Computed values

- SnSeS (P3m1), Cl substitutional on S: derived from HSE06, and from the study of a defect (r2SCAN+rVV10, against HSE06's band edges, with one trapped carrier's self-interaction removed) formation energy of the ionized donor at the CBM 0.92 eV
- ordered Mg$_{0.5}$Zn$_{0.5}$SnAs$_2$ (I$\bar{4}$), Se substitutional on As: derived from HSE06, and from a hydrogen-like model (on r2SCAN+rVV10's band mass), and from the study of a defect (r2SCAN+rVV10, against HSE06's band edges) formation energy of the ionized donor at the CBM 1.45 eV
- Cu2Ga2TeS3 (C2), Zn on Cu's site: derived from HSE06, and from a hydrogen-like model (on r2SCAN's band mass), and from the study of a defect (r2SCAN, against HSE06's band edges) formation energy of the ionized donor at the CBM 1.33 eV
- LiCu$_4$Cd$_{10}$Ga$_5$S$_{20}$ (P2), In substitutional on Cd: derived from HSE06, and from a hydrogen-like model (on r2SCAN's band mass), and from the study of a defect (r2SCAN, against HSE06's band edges) formation energy of the ionized donor at the CBM -0.41 eV
- Ba2C3 (C2/m), N on C's site: derived from HSE06, and from a hydrogen-like model (on r2SCAN+rVV10's band mass), and from the study of a defect (r2SCAN+rVV10, against HSE06's band edges) formation energy of the ionized donor at the CBM 0.18 eV